Simulation summary

We ran transition-state theory on r²SCAN+rVV10 on tetrakis(dimethylamido)hafnium adsorbed on a full inhibitor layer of hexanethiol (bound by HexSH → C6H13S* + ½ H2; 6.1 per nm²) on bare W(110) (1.48 nm² cell, gas at 10 Pa) (remark: not checked against measurements; with estimated vibrations) and found that its log10 of the equilibrium fractional coverage by the intact molecule, ignoring reactions (250 °C) is -11.1.

When MoO2Cl2 adsorbed on amorphous HfO2 with 6.7 F per nm² (1.19 nm² cell, gas at 10 Pa) is calculated with transition-state theory on ωB97M-V//r²SCAN+rVV10 (remark: not checked against measurements; includes a rearrangement of the surface; one patch of a glass that a learned potential made; the slab has a lower form), the log10 of the equilibrium fractional coverage by the intact molecule, ignoring reactions (250 °C) is -1.6.